First-principles data

Within HSE06+D3(BJ), I4BrF3 in #44 is found to have a calculated band gap of 1.81 eV.
Within hybrid DFT (HSE06), In6Sb3Te2Se in C2/m (on the lattice of Y6Sb3Te2Se) is found to have a density of states within about 0.4 eV of the Fermi level of 0.302 states/eV per atom.
Within PET-OMat-S (machine-learned potential), Ca2IrCdC in #123 is found to have a volume of 20.9 Å³/atom.
In4P3As in #156 was studied in SevenNet-l3i5+D3(BJ) (machine-learned potential), where its lowest optical phonon at the zone centre (negative if imaginary) equals 45.02 cm⁻¹.
Within LDA (VWN), PtAg in R-3m (on the lattice of PtPd) is found to have a density of states within about 0.2 eV of the Fermi level of 0.383 states/eV per atom and a mean Fermi velocity of 8.557 10⁵ m/s.
RaCaSe2 in #166 was studied in DFT-PBEsol, where its mean electron mass equals 0.40 m_e.
Within DFT (r2SCAN), AgCuMgSiTe4 in #82 (lattice fixed to that of AgCuCdSiTe4) is found to have a lowest optical phonon at the zone centre (negative if imaginary) of 41.68 cm⁻¹.
Within DFT-PBEsol, Pt4Pd6LiCu in #139 is found to have a lowest optical phonon at the zone centre (negative if imaginary) of 62.65 cm⁻¹.
Ag2CdSnTe4 in #121 was studied in DFT (r2SCAN), where its lowest optical phonon at the zone centre (negative if imaginary) equals 27.98 cm⁻¹.
Within DFT-PBEsol, Ti6GaO in #148 is found to have an energy of formation of -0.88 eV/atom.
Within MACE-MPA-0 (machine-learned potential), InScO2 in #166 is found to have a bulk modulus of 93 GPa.
Within hybrid DFT (HSE06), InGa2Al3As6 in #156 (+4.5% (0001) biaxial strain, out-of-plane dimension fixed) is found to have a lowest optical phonon at the zone centre (negative if imaginary) of 37.31 cm⁻¹.